Computed values

rVV10 gives Zr3NbS8 (R-3m) a formation energy of -1.5 eV per atom.
rev-vdW-DF2 predicts that intermetallic MgRh₂Bi₄ (R-3m) (remark: doubtful: it includes the strain energy of another functional's geometry) has a formation energy of 0.0 eV per atom.
TM predicts that As₂SSe₂ (R-3m) (remark: doubtful: it includes the strain energy of another functional's geometry) has a formation energy of -0.1 eV per atom.
PBEsol predicts that ordered Ni₄Zn₁.₅Hg₁.₅Ge (Amm2) has a formation energy of -0.1 eV per atom.
r2SCAN gives intermetallic Ba₆Pt₂Au (P-31m) a formation energy of -0.7 eV per atom.
vdW-DF-cx predicts that intermetallic FeCoPt₂ (Cm) (remark: doubtful: it includes the strain energy of another functional's geometry) has a formation energy of -0.1 eV per atom.
HSE06 gives the tin cadmium mercury selenide SnCd₂HgSe₄ (I-4) a formation energy of -0.5 eV per atom.
PBEsol gives intermetallic Pt₉CuZn₂ (P4/mmm) a formation energy of -0.2 eV per atom.
PBEsol gives Mg4SeSTe2 (I-4) a formation energy of -1.1 eV per atom.
PET-MAD-S 1.6 (machine-learned potential) gives ordered YSc₁.₅Ga₀.₅N₃ (C2/m) a formation energy of -1.7 eV per atom.
PBEsol gives intermetallic Ru₃CuAl₈ (Immm) a formation energy of -0.5 eV per atom.
PET-OMat-S (machine-learned potential) predicts that RuRhCoAl (P3m1) has a formation energy of -0.2 eV per atom.
SCAN+rVV10 predicts that PbBi2Po4 (R-3m) (remark: doubtful: it includes the strain energy of another functional's geometry) has a formation energy of -0.1 eV per atom.
r2SCAN predicts that ordered Pb₂SnSTe₀.₅Se₁.₅ (Cm) (remark: doubtful: it includes the strain energy of another functional's geometry) has a formation energy of -0.5 eV per atom.
MACE-MPA-0 (machine-learned potential) predicts that PtPd₃La₄P₂As₂O₄ (Fmm2) has a formation energy of -2.0 eV per atom.
r2SCAN predicts that the strontium gold phosphide SrAuP (Cmc2₁) has a formation energy of -1.0 eV per atom.
r²SCAN+SOC predicts that intermetallic SrCa₂Zn₂ (Cmmm) (remark: doubtful: it includes the strain energy of another functional's geometry) has a formation energy of -0.2 eV per atom.
LDA gives intermetallic Ca₃Mg₄ (P6₃/m) (remark: doubtful: it includes the strain energy of another functional's geometry) a formation energy of 0.0 eV per atom.
LDA predicts that MgBa₂Ge₂O₇ (P-42₁m) (remark: doubtful: it includes the strain energy of another functional's geometry) has a formation energy of -2.7 eV per atom.
PBEsol predicts that LaLiNaKI₆ (R3) has a formation energy of -1.6 eV per atom.
PBEsol predicts that InAl₄GaP₃Sb₃ (Pm) has a formation energy of -0.3 eV per atom.
r2SCAN predicts that intermetallic NbCu₂Zn₃ (P4/mmm) has a formation energy of -0.1 eV per atom.
optB86b-vdW gives Sb4Te3SeBr4 (P3m1) a formation energy of -0.5 eV per atom.
r²SCAN+rVV10 gives InNi₂TiZrSb (Fdd2) (remark: doubtful: it includes the strain energy of another functional's geometry) a formation energy of -0.6 eV per atom.